DFT results

hexagonal sodium tin bromide (P6_3) | r²SCAN, of the electrons alone, at long wavelengths | refractive index anisotropy (Δn): 0.037 | optical index n: 2.083
ZnBeSi<sub>2</sub>O<sub>6</sub> (R-3) | r²SCAN, of the electrons alone, at long wavelengths | refractive index anisotropy (Δn): 0.012 | optical index n: 1.583
NaGaBrCl<sub>3</sub> (Cm) | r²SCAN, of the electrons alone, at long wavelengths | refractive index anisotropy (Δn): 0.046 | optical index n: 1.661
calcium lead chloride (CaPb<sub>2</sub>Cl<sub>6</sub>) (P-62m) | r²SCAN, of the electrons alone | refractive index anisotropy (Δn): 0.066 | optical index n: 2.154
demicheleite-(I) (BiSI) (Pnma) | r²SCAN, of the electrons alone, at long wavelengths | refractive index anisotropy (Δn): 0.450 | optical index n: 3.037
Ba<sub>2</sub>GeSb<sub>4</sub>S<sub>10</sub> (P4<sub>2</sub>/mbc) | r²SCAN, of the electrons alone, at long wavelengths | refractive index anisotropy (Δn): 0.076 | optical index n: 2.636
lead copper scandium sulfide (PbCuScS<sub>3</sub>) (Cmcm) | r²SCAN, of the electrons alone, at long wavelengths | refractive index anisotropy (Δn): 0.100 | optical index n: 3.200
InTeI (P2<sub>1</sub>/c) | r²SCAN, of the electrons alone | refractive index anisotropy (Δn): 0.414 | optical index n: 2.504
rubidium palladium telluride (Rb<sub>2</sub>PdTe<sub>2</sub>) (Immm) | r²SCAN, of the electrons alone, at long wavelengths | refractive index anisotropy (Δn): 1.345 | optical index n: 2.553
Tl<sub>2</sub>CdGeTe<sub>4</sub> (I-42m) | r²SCAN, of the electrons alone, at long wavelengths | refractive index anisotropy (Δn): 0.088 | optical index n: 3.460
calcium tin sulfide (CaSnS<sub>2</sub>) (I4<sub>1</sub>/amd) | r²SCAN, of the electrons alone, at long wavelengths | refractive index anisotropy (Δn): 1.226 | optical index n: 3.630
WSb<sub>2</sub>O<sub>6</sub> (P2<sub>1</sub>/c) | r²SCAN, of the electrons alone, at long wavelengths | refractive index anisotropy (Δn): 0.210 | optical index n: 2.520; vs measured: WSb2O6 (tungstibite, P21212): refractive index 2.58 (single crystal, at 589 nm, greatest principal value)
lutetium indium sulfide (LuInS<sub>2</sub>) (R-3m) | r²SCAN, of the electrons alone, at long wavelengths | refractive index anisotropy (Δn): 0.152 | optical index n: 2.821
Tl<sub>3</sub>SbTe<sub>3</sub> (P1) | r²SCAN, of the electrons alone, at long wavelengths | refractive index anisotropy (Δn): 0.692 | optical index n: 4.290
trigonal CsZn2Cl5 (cesium zinc chloride) (P31m) | r²SCAN, of the electrons alone, at long wavelengths | refractive index anisotropy (Δn): 0.022 | optical index n: 1.683
gallium sulfide (GaS) (C2/m) | r²SCAN, of the electrons alone | refractive index anisotropy (Δn): 0.400 | optical index n: 2.415; vs measured: GaS (P63/mmc): refractive index 2.715 (at 633 nm)
AgScTe2 (R-3m) | r²SCAN, of the electrons alone, at long wavelengths | refractive index anisotropy (Δn): 0.299 | optical index n: 3.516
PbZrF6 (P2/c) | r²SCAN, of the electrons alone, at long wavelengths | refractive index anisotropy (Δn): 0.050 | optical index n: 1.728
bismuth oxide (Bi<sub>4</sub>O<sub>7</sub>) (P2<sub>1</sub>) | r²SCAN, of the electrons alone, at long wavelengths | refractive index anisotropy (Δn): 0.198 | optical index n: 2.588
SnClF (Pnma) | r²SCAN, of the electrons alone, at long wavelengths | refractive index anisotropy (Δn): 0.060 | optical index n: 1.977
CaTaO<sub>2</sub>N (P2<sub>1</sub>2<sub>1</sub>2<sub>1</sub>) | r²SCAN, of the electrons alone, at long wavelengths | refractive index anisotropy (Δn): 0.413 | optical index n: 2.505
Y<sub>2</sub>CI<sub>2</sub> (P-3m1) | r²SCAN, of the electrons alone, at long wavelengths | refractive index anisotropy (Δn): 0.616 | optical index n: 2.769
ordered Na<sub>0.5</sub>Li<sub>0.5</sub>I (Pmc2<sub>1</sub>) | r²SCAN, of the electrons alone, at long wavelengths | refractive index anisotropy (Δn): 0.012 | optical index n: 1.668
sodium indium telluride (NaInTe<sub>2</sub>) (I4/mcm) | r²SCAN, of the electrons alone, at long wavelengths | refractive index anisotropy (Δn): 0.489 | optical index n: 2.860
LiBeF3 (R-3) | r²SCAN, of the electrons alone, at long wavelengths | refractive index anisotropy (Δn): 0.018 | optical index n: 1.251; vs measured: LiBeF3 (phase not stated): refractive index 1.35
Li<sub>2</sub>Br<sub>3</sub>(ClO<sub>4</sub>) (P2) | r²SCAN, of the electrons alone | refractive index anisotropy (Δn): 0.434 | optical index n: 1.675
B1 NaCl | r²SCAN, of the electrons alone, at long wavelengths | refractive index anisotropy (Δn): 0.000 | optical index n: 1.559; vs measured: refractive index 1.52 (IR window material)
RbKI<sub>2</sub>Br<sub>4</sub> (P2/m) | r²SCAN, of the electrons alone, at long wavelengths | refractive index anisotropy (Δn): 1.079 | optical index n: 2.051
LuWN3 (Pna21) | r²SCAN, of the electrons alone, at long wavelengths | refractive index anisotropy (Δn): 0.178 | optical index n: 3.408
Cu<sub>2</sub>SiSe<sub>3</sub> (Cc) | r²SCAN, of the electrons alone, at long wavelengths | refractive index anisotropy (Δn): 0.213 | optical index n: 3.200
cubic perovskite CsCaF<sub>3</sub> (Pm-3m) | HSE06, of the electrons alone, at long wavelengths | refractive index anisotropy (Δn): 0.000 | optical index n: 1.480
sodium aluminum bromide (NaAlBr<sub>4</sub>) (I-42m) | r²SCAN, of the electrons alone, at long wavelengths | refractive index anisotropy (Δn): 0.009 | optical index n: 1.661